Within DFT (PBE), TiTa<sub>2</sub>Co<sub>9</sub> (space group P4/mmm) (at 2.5 GPa) is found to have a DOS within ~0.4 eV of E<sub>F</sub> of 1.065 states/eV per atom.
Within DFT (r2SCAN), LaY<sub>2</sub>AlO<sub>6</sub> (space group Pmn2<sub>1</sub>) is found to have an electron effective mass m* of 0.53 m_0.